Relaxed structures from a DFT study of these cases:
- H in place of one Ir atom in the top plane of the Ir(100) surface; H sits at the side of the vacancy
- H in place of one Ir atom 1.8 Å below the Ir(100) surface; H sits at the side of the vacancy
- H in place of one Ir atom 3.8 Å below the Ir(100) surface; H sits at the side of the vacancy

They can include metastable forms, forms that only their symmetry keeps from distorting, and reference structures, such as a clean host or a free molecule. Many lattices were held, and may come from another functional. Learned potentials proposed many of the starting structures, and made any amorphous part.

A slab (1 H and 47 Ir atoms), relaxed in rev-vdW-DF2 with the first 16 atoms held:
48
Lattice="7.7231 0 0 0 7.7231 0 0 0 23.2" pbc="T T F"
Ir 1.931 0 5.5
Ir 5.792 0 5.5
Ir 0 1.931 5.5
Ir 3.862 1.931 5.5
Ir 1.931 3.862 5.5
Ir 5.792 3.862 5.5
Ir 0 5.792 5.5
Ir 3.862 5.792 5.5
Ir 0 0 7.431
Ir 3.862 0 7.431
Ir 1.931 1.931 7.431
Ir 5.792 1.931 7.431
Ir 0 3.862 7.431
Ir 3.862 3.862 7.431
Ir 1.931 5.792 7.431
Ir 5.792 5.792 7.431
Ir 5.793 0 9.351
Ir 3.867 1.931 9.361
Ir 7.72 1.93 9.36
Ir 1.931 3.867 9.361
Ir 5.792 3.864 9.351
Ir 3.864 5.793 9.352
Ir 7.722 5.793 9.351
Ir 1.93 7.719 9.36
Ir 0 -0.001 11.289
Ir 3.861 0.002 11.291
Ir 1.927 1.927 11.304
Ir 5.788 1.933 11.277
Ir 0 3.861 11.291
Ir 3.857 3.857 11.295
Ir 1.933 5.789 11.277
Ir 5.791 5.792 11.289
Ir 5.795 0.022 13.201
Ir 5.789 3.842 13.192
Ir 0.02 5.795 13.201
Ir 3.842 5.789 13.193
Ir 1.928 0.027 13.251
Ir 0.028 1.929 13.252
Ir 3.829 1.902 13.272
Ir 1.902 3.832 13.27
H 2.648 2.653 14.546
Ir 5.807 1.926 15.043
Ir 7.655 3.909 15.048
Ir 1.925 5.807 15.043
Ir 5.799 5.8 15.034
Ir 3.911 7.654 15.049
Ir 7.692 7.691 15.032
Ir 3.937 3.938 15.063

A slab (1 H and 47 Ir atoms), relaxed in rev-vdW-DF2 with the first 16 atoms held:
48
Lattice="7.7231 0 0 0 7.7231 0 0 0 23.2" pbc="T T F"
Ir 1.931 0 5.5
Ir 5.792 0 5.5
Ir 0 1.931 5.5
Ir 3.862 1.931 5.5
Ir 1.931 3.862 5.5
Ir 5.792 3.862 5.5
Ir 0 5.792 5.5
Ir 3.862 5.792 5.5
Ir 0 0 7.431
Ir 3.862 0 7.431
Ir 1.931 1.931 7.431
Ir 5.792 1.931 7.431
Ir 0 3.862 7.431
Ir 3.862 3.862 7.431
Ir 1.931 5.792 7.431
Ir 5.792 5.792 7.431
Ir 5.792 0 9.351
Ir 3.868 1.929 9.361
Ir 7.718 1.93 9.362
Ir 1.931 3.868 9.359
Ir 5.792 3.861 9.35
Ir 3.864 5.793 9.351
Ir 7.722 5.793 9.352
Ir 1.931 7.718 9.36
Ir 1.929 1.935 11.303
Ir 5.792 1.932 11.279
Ir -0.001 3.861 11.297
Ir 3.856 3.862 11.286
Ir 1.931 5.793 11.286
Ir 5.795 5.791 11.283
Ir 0.003 7.722 11.291
Ir 3.857 7.722 11.289
Ir 5.788 0.018 13.188
Ir 5.788 3.847 13.2
Ir 0.016 5.791 13.2
Ir 3.846 5.79 13.199
Ir 1.93 0.035 13.268
Ir 0.042 1.928 13.252
Ir 3.822 1.928 13.252
Ir 1.936 3.82 13.257
Ir 5.791 1.925 15.031
Ir 3.92 3.888 15.031
Ir 7.681 3.886 15.05
Ir 5.786 5.8 15.028
Ir 3.907 7.69 15.031
Ir 7.671 7.697 15.031
Ir 1.932 5.792 15.052
H 1.004 4.808 16.229

A slab (1 H and 47 Ir atoms), relaxed in rev-vdW-DF2 with the first 16 atoms held:
48
Lattice="7.7231 0 0 0 7.7231 0 0 0 23.2" pbc="T T F"
Ir 1.931 0 5.5
Ir 5.792 0 5.5
Ir 0 1.931 5.5
Ir 3.862 1.931 5.5
Ir 1.931 3.862 5.5
Ir 5.792 3.862 5.5
Ir 0 5.792 5.5
Ir 3.862 5.792 5.5
Ir 0 0 7.431
Ir 3.862 0 7.431
Ir 1.931 1.931 7.431
Ir 5.792 1.931 7.431
Ir 0 3.862 7.431
Ir 3.862 3.862 7.431
Ir 1.931 5.792 7.431
Ir 5.792 5.792 7.431
Ir 0.003 1.933 9.349
Ir 3.862 1.932 9.349
Ir 0.001 5.793 9.349
Ir 3.861 5.792 9.349
Ir 5.795 0.002 9.352
Ir 1.936 3.866 9.364
Ir 5.787 3.86 9.351
Ir 1.93 7.718 9.351
Ir 3.869 0.001 11.272
Ir 7.719 0.001 11.273
Ir 1.959 1.933 11.294
Ir 5.795 1.927 11.273
Ir 0.003 3.89 11.294
Ir 3.862 3.866 11.294
Ir 1.936 5.793 11.294
Ir 5.792 5.799 11.271
H 1.275 3.204 12.39
Ir 3.862 1.932 13.204
Ir 7.715 1.921 13.243
Ir 5.784 3.864 13.236
Ir 0.002 5.792 13.204
Ir 3.85 5.78 13.195
Ir 1.934 7.714 13.236
Ir 5.787 7.717 13.244
Ir 1.942 2.014 14.984
Ir 0.084 3.871 14.984
Ir 3.757 3.855 14.963
Ir 1.925 5.685 14.962
Ir 5.786 5.782 15.05
Ir 3.851 7.716 15.049
Ir 5.781 1.939 15.052
Ir 0.009 7.711 15.052

A slab (1 H and 47 Ir atoms), relaxed in rev-vdW-DF2 with the first 16 atoms held:
48
Lattice="7.7231 0 0 0 7.7231 0 0 0 23.2" pbc="T T F"
Ir 1.931 0 5.5
Ir 5.792 0 5.5
Ir 0 1.931 5.5
Ir 3.862 1.931 5.5
Ir 1.931 3.862 5.5
Ir 5.792 3.862 5.5
Ir 0 5.792 5.5
Ir 3.862 5.792 5.5
Ir 0 0 7.431
Ir 3.862 0 7.431
Ir 1.931 1.931 7.431
Ir 5.792 1.931 7.431
Ir 0 3.862 7.431
Ir 3.862 3.862 7.431
Ir 1.931 5.792 7.431
Ir 5.792 5.792 7.431
Ir 5.792 0 9.348
Ir 0.002 1.933 9.346
Ir 3.86 1.933 9.346
Ir 0.002 5.791 9.346
Ir 3.86 5.791 9.346
Ir 1.931 0 9.359
Ir 1.931 3.862 9.368
Ir 5.792 3.862 9.359
Ir 3.867 0 11.266
Ir 7.717 0 11.266
Ir 1.931 1.95 11.3
Ir 5.792 1.925 11.266
Ir 0.018 3.862 11.301
Ir 3.843 3.862 11.301
Ir 1.931 5.774 11.302
Ir 5.792 5.798 11.266
Ir 1.93 0.002 13.221
Ir 5.792 0 13.237
Ir 0.008 1.939 13.189
Ir 3.853 1.939 13.189
Ir 5.793 3.862 13.221
Ir 0.008 5.785 13.19
Ir 3.854 5.785 13.191
Ir 0.002 0.002 15.04
Ir 3.859 0.002 15.04
Ir 5.792 1.934 15.039
Ir 1.931 1.994 14.967
Ir 0.061 3.861 14.967
Ir 3.801 3.861 14.969
Ir 1.93 5.733 14.968
Ir 5.793 5.791 15.04
H 1.938 3.892 15.674

A slab (1 H and 47 Ir atoms), relaxed in rev-vdW-DF2 with the first 16 atoms held:
48
Lattice="7.7231 0 0 0 7.7231 0 0 0 23.2" pbc="T T F"
Ir 1.931 0 5.5
Ir 5.792 0 5.5
Ir 0 1.931 5.5
Ir 3.862 1.931 5.5
Ir 1.931 3.862 5.5
Ir 5.792 3.862 5.5
Ir 0 5.792 5.5
Ir 3.862 5.792 5.5
Ir 0 0 7.431
Ir 3.862 0 7.431
Ir 1.931 1.931 7.431
Ir 5.792 1.931 7.431
Ir 0 3.862 7.431
Ir 3.862 3.862 7.431
Ir 1.931 5.792 7.431
Ir 5.792 5.792 7.431
Ir 5.792 0.001 9.346
Ir 0.001 1.933 9.347
Ir 3.861 1.931 9.347
Ir 0.002 5.79 9.345
Ir 3.86 5.791 9.347
Ir 1.93 3.862 9.368
Ir 5.794 3.862 9.36
Ir 1.931 7.722 9.36
Ir 1.928 1.949 11.294
Ir 5.795 1.926 11.264
Ir 0.016 3.86 11.306
Ir 3.843 3.864 11.293
Ir 1.932 5.776 11.306
Ir 5.797 5.796 11.262
Ir 3.866 7.72 11.264
Ir 7.719 7.718 11.262
Ir 1.925 0.002 13.221
Ir 5.789 0.003 13.232
Ir 0.009 1.932 13.196
Ir 3.854 1.938 13.176
Ir 5.79 3.866 13.221
Ir 0.009 5.783 13.2
Ir 3.859 5.782 13.196
Ir 1.943 2.022 14.948
Ir 3.771 3.85 14.949
Ir 3.853 0.012 15.035
Ir 7.719 0.014 15.039
Ir 5.781 1.939 15.035
Ir 0.075 3.855 14.972
Ir 1.937 5.717 14.973
Ir 5.778 5.795 15.039
H 1.049 4.741 16.203

A slab (1 H and 47 Ir atoms), relaxed in rev-vdW-DF2 with the first 16 atoms held:
48
Lattice="7.7231 0 0 0 7.7231 0 0 0 23.2" pbc="T T F"
Ir 1.931 0 5.5
Ir 5.792 0 5.5
Ir 0 1.931 5.5
Ir 3.862 1.931 5.5
Ir 1.931 3.862 5.5
Ir 5.792 3.862 5.5
Ir 0 5.792 5.5
Ir 3.862 5.792 5.5
Ir 0 0 7.431
Ir 3.862 0 7.431
Ir 1.931 1.931 7.431
Ir 5.792 1.931 7.431
Ir 0 3.862 7.431
Ir 3.862 3.862 7.431
Ir 1.931 5.792 7.431
Ir 5.792 5.792 7.431
Ir 1.935 0 9.342
Ir 5.788 0.001 9.341
Ir 7.722 1.935 9.341
Ir 0 5.787 9.342
Ir 3.865 1.939 9.365
Ir 1.937 3.834 9.359
Ir 5.784 3.858 9.365
Ir 3.89 5.786 9.359
H 3.142 4.58 10.569
Ir 3.867 0.007 11.276
Ir 7.712 0.011 11.27
Ir 1.932 1.926 11.274
Ir 5.779 1.944 11.268
Ir 7.715 3.856 11.276
Ir 1.921 5.802 11.3
Ir 5.797 5.79 11.274
Ir 1.929 0.003 13.219
Ir 5.79 0.003 13.222
Ir 7.719 1.932 13.222
Ir 3.858 1.964 13.176
Ir 1.949 3.857 13.197
Ir 5.758 3.864 13.176
Ir 3.866 5.774 13.197
Ir 7.72 5.794 13.219
Ir 0 -0.001 15.043
Ir 3.856 0.01 15.006
Ir 1.932 1.934 15.04
Ir 5.785 1.938 15.037
Ir 3.862 3.861 15.024
Ir 7.712 3.866 15.006
Ir 1.931 5.791 15.042
Ir 5.788 5.791 15.04

A slab (1 H and 47 Ir atoms), relaxed in rev-vdW-DF2 with the first 16 atoms held:
48
Lattice="7.7231 0 0 0 7.7231 0 0 0 23.2" pbc="T T F"
Ir 1.931 0 5.5
Ir 5.792 0 5.5
Ir 0 1.931 5.5
Ir 3.862 1.931 5.5
Ir 1.931 3.862 5.5
Ir 5.792 3.862 5.5
Ir 0 5.792 5.5
Ir 3.862 5.792 5.5
Ir 0 0 7.431
Ir 3.862 0 7.431
Ir 1.931 1.931 7.431
Ir 5.792 1.931 7.431
Ir 0 3.862 7.431
Ir 3.862 3.862 7.431
Ir 1.931 5.792 7.431
Ir 5.792 5.792 7.431
Ir 1.936 0.001 9.337
Ir 5.788 0 9.337
Ir -0.001 1.935 9.337
Ir 7.722 5.787 9.337
Ir 3.861 1.954 9.37
Ir 1.946 3.856 9.355
Ir 5.769 3.862 9.37
Ir 3.868 5.778 9.355
Ir 1.926 5.797 11.237
Ir 3.87 0.003 11.262
Ir 7.714 0.01 11.273
Ir 1.936 1.923 11.26
Ir 5.781 1.942 11.266
Ir 7.72 3.853 11.262
Ir 5.8 5.788 11.26
H 3.132 4.591 11.929
Ir 5.795 0 13.218
Ir 0 1.928 13.218
Ir 3.867 1.943 13.184
Ir 1.953 3.83 13.197
Ir 5.78 3.856 13.184
Ir 0.006 5.787 13.214
Ir 3.893 5.77 13.198
Ir 1.936 7.717 13.215
Ir 3.86 0.002 15.015
Ir 1.935 1.924 15.038
Ir 5.794 1.93 15.039
Ir 3.874 3.849 15.026
Ir 7.722 3.863 15.016
Ir 1.939 5.784 15.038
Ir 5.799 5.788 15.038
Ir 0.006 7.717 15.037
